According to a dielectric-dependent hybrid + spin-orbit coupling, LaScO3/YScO3 on KTaO3(001) has a valence band offset of LaScO$_3$ with respect to YScO$_3$ of -0.0250 eV, a computed bandgap of LaScO$_3$ of 6.20 eV and a computed bandgap of YScO$_3$ of 6.53 eV. At the HSE06 + spin-orbit coupling level, the junction between AlN and Ga$_{0.5}$Al$_{0.5}$N on Al$_{0.35}$Ga$_{0.65}$N(0001) (remark: this method failed a lab check: barrier for holes) shows a valence band offset of AlN with respect to Ga0.5Al0.5N of -0.209 eV. According to a dielectric-dependent hybrid + spin-orbit coupling, β-Al1.25Ga0.75O3/β-Al1.25In0.25Ga0.5O3 on β-Al0.5Ga1.5O3(001) (remark: this method failed a lab check: barrier for holes) has a valence band offset of β-Al$_{1.25}$Ga$_{0.75}$O$_3$ with respect to β-Al$_{1.25}$In$_{0.25}$Ga$_{0.5}$O$_3$ of -0.00778 eV. At the HSE06 + spin-orbit coupling level, Zn0.5625Mg0.4375S0.6875Se0.3125/Ge on Ge(110) shows a valence band offset of Zn$_{0.5625}$Mg$_{0.4375}$S$_{0.6875}$Se$_{0.3125}$ with respect to Ge of -2.32 eV, a computed bandgap of Zn$_{0.5625}$Mg$_{0.4375}$S$_{0.6875}$Se$_{0.3125}$ of 3.18 eV and a computed bandgap of Ge of 0.716 eV. At the a dielectric-dependent hybrid + spin-orbit coupling level, β-Al0.75In0.25GaO3/β-Al1.25In0.25Ga0.5O3 on β-Al1.25In0.25Ga0.5O3(010) (remark: this method failed a lab check: barrier for holes) shows a valence band offset of β-Al$_{0.75}$In$_{0.25}$GaO$_3$ with respect to β-Al$_{1.25}$In$_{0.25}$Ga$_{0.5}$O$_3$ of 0.171 eV. According to a dielectric-dependent hybrid + spin-orbit coupling, the junction between β-Ga$_{1.5}$Al$_{0.5}$O$_3$ and β-Al$_{1.25}$In$_{0.5}$Ga$_{0.25}$O$_3$ on β-Al$_{1.25}$In$_{0.5}$Ga$_{0.25}$O$_3$(010) (remark: this method failed a lab check: barrier for holes) has a valence band offset of β-Ga1.5Al0.5O3 with respect to β-Al1.25In0.5Ga0.25O3 of 0.232 eV. At the HSE06 + spin-orbit coupling level, the junction between Ga$_{0.3125}$In$_{0.6875}$As and CdSe$_{0.625}$S$_{0.375}$ on InP(110) shows a valence band offset of Ga0.3125In0.6875As with respect to CdSe0.625S0.375 of 0.972 eV, a computed bandgap of Ga0.3125In0.6875As of 0.500 eV and a computed bandgap of CdSe0.625S0.375 of 1.56 eV. According to HSE06 + spin-orbit coupling, the junction between Ga$_{0.1875}$In$_{0.8125}$As and In$_{0.3125}$Al$_{0.5625}$Ga$_{0.125}$P$_{0.625}$Sb$_{0.375}$ on GaAs$_{0.125}$Sb$_{0.875}$(001) has a valence band offset of Ga0.1875In0.8125As with respect to In0.3125Al0.5625Ga0.125P0.625Sb0.375 of -0.0354 eV and a computed bandgap of Ga0.1875In0.8125As of 0.321 eV. According to a dielectric-dependent hybrid + spin-orbit coupling, the junction between β-Ga$_{0.5}$Al$_{1.5}$O$_3$ and β-AlGa$_{0.5}$In$_{0.5}$O$_3$ on β-Al$_{0.75}$Ga$_{1.25}$O$_3$(010) (remark: this method failed a lab check: barrier for holes) has a valence band offset of β-Ga0.5Al1.5O3 with respect to β-AlGa0.5In0.5O3 of -0.0512 eV. At the HSE06 + spin-orbit coupling level, Al0.1875Ga0.8125As/Ge on Ge(110) shows a valence band offset of Al$_{0.1875}$Ga$_{0.8125}$As with respect to Ge of -0.720 eV, a computed bandgap of Al$_{0.1875}$Ga$_{0.8125}$As of 1.54 eV and a computed bandgap of Ge of 0.716 eV. According to HSE06 + spin-orbit coupling, the junction between InP and CdSe$_{0.1875}$S$_{0.8125}$ on InP(110) has a valence band offset of InP with respect to CdSe0.1875S0.8125 of 0.737 eV, a computed bandgap of InP of 1.38 eV and a computed bandgap of CdSe0.1875S0.8125 of 1.91 eV. According to HSE06 + spin-orbit coupling, the junction between ZnO and Mg$_{0.125}$Cd$_{0.1875}$Zn$_{0.6875}$O on ZnO(10$\bar{1}$0) (remark: this method failed a lab check: barrier for holes) has a valence band offset of ZnO with respect to Mg$_{0.125}$Cd$_{0.1875}$Zn$_{0.6875}$O of 0.0501 eV. According to a dielectric-dependent hybrid + spin-orbit coupling, the junction between β-Ga$_{0.75}$Al$_{1.25}$O$_3$ and β-AlGaO$_3$ on β-Al$_{1.5}$Ga$_{0.5}$O$_3$($\bar{2}$01) (remark: this method failed a lab check: barrier for holes) has a valence band offset of β-Ga0.75Al1.25O3 with respect to β-AlGaO3 of -0.0709 eV. According to HSE06 + spin-orbit coupling, Ge/AlAs0.875P0.125 on Ge(110) has a valence band offset of Ge with respect to AlAs$_{0.875}$P$_{0.125}$ of 1.31 eV, a computed bandgap of Ge of 0.716 eV and a computed bandgap of AlAs$_{0.875}$P$_{0.125}$ of 1.99 eV. At the HSE06 + spin-orbit coupling level, the junction between Ga0.8125Al0.1875N and In0.0625Al0.0625Ga0.875N on Ga0.8125Al0.1875N(0001) (remark: this method failed a lab check: barrier for holes) shows a valence band offset of Ga0.8125Al0.1875N with respect to In0.0625Al0.0625Ga0.875N of -0.194 eV. According to a dielectric-dependent hybrid + spin-orbit coupling, the junction between Pb0.5Ca0.5HfO3 and SrHf0.25Zr0.75O3 on Pb0.5Ca0.5HfO3(001) has a valence band offset of Pb0.5Ca0.5HfO3 with respect to SrHf0.25Zr0.75O3 of 1.47 eV, a computed bandgap of Pb0.5Ca0.5HfO3 of 4.39 eV and a computed bandgap of SrHf0.25Zr0.75O3 of 6.01 eV. According to a dielectric-dependent hybrid + spin-orbit coupling, the junction between BiScO$_3$ and Sr$_{0.5}$Ca$_{0.5}$Zr$_{0.25}$Sn$_{0.75}$O$_3$ on KTaO$_3$(001) has a valence band offset of BiScO$_3$ with respect to Sr$_{0.5}$Ca$_{0.5}$Zr$_{0.25}$Sn$_{0.75}$O$_3$ of 1.52 eV, a computed bandgap of BiScO$_3$ of 3.52 eV and a computed bandgap of Sr$_{0.5}$Ca$_{0.5}$Zr$_{0.25}$Sn$_{0.75}$O$_3$ of 5.60 eV. At the a dielectric-dependent hybrid + spin-orbit coupling level, SrZr0.25Sn0.75O3/SrHfO3 on Ba0.5Ca0.5Hf0.75Ge0.25O3(001) shows a valence band offset of SrZr$_{0.25}$Sn$_{0.75}$O$_3$ with respect to SrHfO$_3$ of -0.179 eV, a computed bandgap of SrZr$_{0.25}$Sn$_{0.75}$O$_3$ of 5.49 eV and a computed bandgap of SrHfO$_3$ of 6.32 eV. According to a dielectric-dependent hybrid + spin-orbit coupling, the junction between Bi0.5La0.5ScO3 and LaScO3 on Bi0.5La0.5ScO3(001) has a valence band offset of Bi0.5La0.5ScO3 with respect to LaScO3 of 0.763 eV, a computed bandgap of Bi0.5La0.5ScO3 of 3.84 eV and a computed bandgap of LaScO$_3$ of 6.18 eV. At the HSE06 + spin-orbit coupling level, the junction between Zn0.75Mg0.25O and ZnO on Zn0.75Mg0.25O(10$\bar{1}$0) (remark: this method failed a lab check: barrier for holes) shows a valence band offset of Zn0.75Mg0.25O with respect to ZnO of -0.233 eV. At the a dielectric-dependent hybrid + spin-orbit coupling level, the junction between SrZrO$_3$ and K$_{0.5}$Na$_{0.5}$Ta$_{0.5}$Nb$_{0.5}$O$_3$ on LaScO$_3$(001) shows a valence band offset of SrZrO$_3$ with respect to K$_{0.5}$Na$_{0.5}$Ta$_{0.5}$Nb$_{0.5}$O$_3$ of -0.587 eV, a computed bandgap of SrZrO$_3$ of 5.90 eV and a computed bandgap of K$_{0.5}$Na$_{0.5}$Ta$_{0.5}$Nb$_{0.5}$O$_3$ of 3.24 eV. At the HSE06 + spin-orbit coupling level, the junction between MgS and Ge$_{0.875}$Si$_{0.125}$ on GaAs(110) shows a valence band offset of MgS with respect to Ge0.875Si0.125 of -3.23 eV, a computed bandgap of MgS of 4.53 eV and a computed bandgap of Ge0.875Si0.125 of 0.764 eV. At the a dielectric-dependent hybrid + spin-orbit coupling level, the junction between β-AlGaO$_3$ and β-Ga$_{0.75}$Al$_{1.25}$O$_3$ on β-Ga$_2$O$_3$(010) (remark: this method failed a lab check: barrier for holes) shows a valence band offset of β-AlGaO3 with respect to β-Ga0.75Al1.25O3 of 0.0647 eV. At the a dielectric-dependent hybrid + spin-orbit coupling level, the junction between CaHfO$_3$ and KNbO$_3$ on KNbO$_3$(001) shows a valence band offset of CaHfO$_3$ with respect to KNbO$_3$ of -0.471 eV, a computed bandgap of CaHfO$_3$ of 6.68 eV and a computed bandgap of KNbO$_3$ of 2.89 eV.